## (100) CaYAgS₃ surface in P2₁/m, 21.9 Å film
DFT (PBEsol) results
CBM depth below vacuum: 4.76 eV

## (101) RhPt₅Pd₄ surface in P4/mmm, 10.9 Å film
r2SCAN meta-GGA results
surface energy γ: 1.97 J m⁻²

## CdZn₂SSe₂ in I4̄m2
DFT (PBEsol) results
c13: 54.44 GPa
c33: 86.43 GPa
c44: 31.64 GPa
Poisson's ratio (Voigt–Reuss–Hill average): 0.334
longitudinal wave velocity of the polycrystalline aggregate: 4.289 km/s
speed of sound (shear waves, polycrystal): 2.140 km/s

## ordered BeGeP₀.₅Sb₀.₅As in C2
DFT-LDA results
remark: doubtful: the gap is so narrow that the bands may be inverted
harmonic average of the effective mass of holes over crystal directions: 0.154 m_e

## Ti₂Ru in P4/mmm, Ag on the Ru site, 1 in 8
DFT (PBEsol) results
substitutional energy: 2.05 eV

## arsenic dioxide, Br on the O site (site 1 of 3) in a sheet, 1 in 16
optPBE-vdW results
calculated max. energy gap near EF: 2.233 eV
calculated energy gap between occupied and unoccupied states: 0.455 eV

## V₇Pt in Im3̄m, Cu on the Pt site, 1 in 4
DFT-LDA results
DOS within ~0.4 eV of EF: 1.267 states/eV per atom

## Zr₂Co₂Sn in P4/mbm
DFT (PBEsol) results
frequency of the lowest Γ-point optical mode (negative values denote imaginary frequencies): 96.54 cm-1

## Sr2SbBr in R-3m, (11-20) surface, 9.5 Å film
BEEF-vdW results
CBM depth below vacuum: 3.20 eV

## TlPdF3 in Pm-3m, neutral Tl-on-Pd antisite, 40-atom cell, from the pure elements
r2SCAN meta-GGA results
defect formation energy: -1.39 eV

## Ca2Zn4AlSn3 in C222
DFT (PBEsol) results
remark: doubtful: it relaxed to a cell whose proportions differ from the given one's by over 8%
DOS within ~0.4 eV of EF: 0.278 states/eV per atom
highest zone-center phonon frequency of the computed cell: 261.2 cm-1
enthalpy of mixing ΔH_mix from the I4/mmm end members CaZn₂Al₂ and CaZn₂Sn₂: 5.618 meV atom⁻¹

## Pu2Ir3Rh3B4 in P6/mmm, neutral B vacancy (next to 6 Ir), 24-atom cell
v2-sregTM results
DOS within ~0.4 eV of EF: 0.800 states/eV per atom
spin polarization near EF: 66.19 %
total spin moment per cell: 20.99 Bohr magnetons
largest local spin magnetic moment μ_spin: 5.221 Bohr magnetons

## SrIr₆SiAs₃ in P6̄m2, neutral missing Ir atom (10-fold site), 33-atom cell, from the pure elements
DFT (PBEsol) results
defect formation energy: 0.58 eV

## (100) CuGaAl surface in P4/nmm, 16.3 Å film
DFT (PBEsol) results
DOS within ~0.2 eV of EF: 0.344 states/eV per atom

## Hf2AlB6, (10-10) film, about 9 Å thick ({11-20} on the underlying hexagonal axes)
DFT (PBEsol) results
lattice parameter a: 3.395 Å
cell length b: 5.340 Å
nearest-neighbor distance averaged over all atoms: 1.960 Å
z_max − z_min of the atomic positions: 7.807 Å

## (111) Ni₆Zn₂C surface in Fm3̄m, 16.6 Å film
r2SCAN meta-GGA results
vacuum work function: 5.22 eV

## LaYRuCu, (110) film, about 7 Å thick, with Au for the outermost Cu
DFT (PBEsol) results
vacuum work function: 3.32 eV

## In2Ga2SeS3 in Fmm2
DFT-LDA results
remark: doubtful: it includes the strain energy of another functional's geometry
ΔHf: -0.54 eV atom⁻¹

## CsCl-type VRu, Ge on the vanadium site, 25% Ge
r2SCAN meta-GGA results
spin polarization near EF: 71.73 %
total spin moment per cell: 2.691 Bohr magnetons
largest local spin magnetic moment μ_spin: 1.079 Bohr magnetons

## NiAu4Cu5 in P4/mmm, (110) surface, 8.2 Å film
PET-OMat-S (machine-learned potential) results
surface energy γ: 1.24 J m⁻²

## Ir3RhSi4 in Pm, In substituting for Si (site 3 of 4), 1 in 16
DFT (PBEsol) results
DOS within ~0.4 eV of EF: 0.359 states/eV per atom

## BaSbAsP in Cm
r2SCAN0 results
cell volume per atom: 29.6 Å^3/atom

## Ag₃CuIn₈ in P422
r2SCAN+SOC results
DOS within ~0.4 eV of EF: 0.359 states/eV per atom

## YbNi4P2 in P42/mnm, neutral Ni vacancy, 28-atom cell
HSE06 hybrid DFT results
DOS within ~0.4 eV of EF: 0.507 states/eV per atom

## SrAg₂TeS in Cmcm
HSE06 hybrid DFT results
calculated density: 5.864 g cm⁻³
nearest-neighbor distance averaged over all atoms: 2.803 Å
lattice parameter a: 6.711 Å
cell length b: 14.16 Å
lattice parameter c: 5.520 Å
average distance between Te and its 4 nearest neighbours: 2.933 Å

## scandium monochloride in R3̄m, atomically thin sheet, 2 layers
rev-vdW-DF2 results
vacuum work function: 4.63 eV

## Mg₁₂AuIn₃ in P4/mmm, Cd on the In site (site 1 of 2), 1 in 6
DFT (PBEsol) results
remark: doubtful
DOS within ~0.4 eV of EF: 0.431 states/eV per atom

## BaPt2Cd4 in P42/mnm
DFT (PBEsol) results
DOS within ~0.4 eV of EF: 0.345 states/eV per atom

## cubic calcium metasilicate perovskite, Fe on the Si site, 1 in 8
r2SCAN meta-GGA results
calculated max. energy gap near EF: 2.204 eV

## ordered Sr₀.₅Ca₀.₅Ni₂Sn in P6̄m2
TASK results
DOS within ~0.4 eV of EF: 0.589 states/eV per atom

## Cs2AlF5 in P4/mmm
r2SCAN meta-GGA results
calculated VBM–CBM gap: 6.63 eV

## YVO4 in I41/amd, Dy substituting for Y, 1 in 6
r2SCAN meta-GGA results
remark: doubtful: it includes the strain energy of another functional's geometry
substitutional energy: 0.42 eV